First-principles data

With r2SCAN, we obtain for BeZn<sub>3</sub>Te<sub>4</sub> [P-4m2, no. 115] a V/N of 27 Å³/atom.
With PBEsol+DMFT, we obtain for Cu<sub>2</sub>Ni<sub>4</sub>Sn<sub>3</sub>Sb<sub>3</sub> [R32, no. 155] a largest long-lived d-shell local moment in the paramagnetic state of 0.049 Bohr magnetons, a maximum short-time (τ = 0) d-shell moment of 0.952 Bohr magnetons and a quasiparticle mass renormalization of 1.127.
Calculations on Sn<sub>4</sub>S<sub>3</sub>O<sub>3</sub> [Cm, no. 8] with rVV10 yield a formation energy of -0.9 eV/atom.
With HISS, we obtain for WNbRuNi [Pmmm, no. 47] a DOS near E<sub>F</sub> (about ±0.2 eV) of 0.550 states/eV per atom and a ⟨v<sub>F</sub>⟩ of 6.175 10⁵ m/s.
Calculations on Sr<sub>2</sub>IrSnN<sub>2</sub> [Pmmm, no. 47] with r2SCAN+rVV10 yield a formation energy of -0.6 eV/atom.
With WC, we obtain for In<sub>4</sub>P<sub>2</sub>AsSb [P3m1, no. 156] a V/N of 28 Å³/atom.
Calculations on Cu<sub>2</sub>HgSnSTe<sub>3</sub> [Cm, no. 8] (at 4.5 GPa) with PBEsol yield a V/N of 25 Å³/atom.
With HSE06, we obtain for MgCd3Te4 [P3m1] (-1% uniaxial strain along [1-100]) a mean ε<sub>trans</sub> of 0.330 %.